When Hg on Ge's site in rutile GeO2 (P42/mnm) (charge 0, spin 1, about D2h symmetry, nucleus: Ge with 6 O at 1.87 to 1.89 Å, 3.47 Å from the atom with the most spin, mean of 4 alike) is calculated with DD-PBE0 on HSE06 geometries (remark: the isotropic part lacks core polarization), the a_iso(⁷³Ge) is 1.84 MHz and the anisotropic ⁷³Ge hyperfine coupling constant b (A∥ = a + 2b) is -0.09 MHz.

We ran r2SCAN on HSE06 geometries on a N-vacancy complex in germanium (at the measured lattice, charge -2, spin 1/2, about Cs symmetry, nucleus: Ge with 4 Ge at 2.46 to 2.53 Å, 2.53 Å from the atom with the most spin, mean of 2 alike) (remark: probably depends on the cell's size; sensitive to the k-mesh; the isotropic part lacks core polarization) and found that its a_iso(⁷³Ge) is -29.6 MHz and its anisotropic ⁷³Ge hyperfine coupling constant b (A∥ = a + 2b) is -3.52 MHz.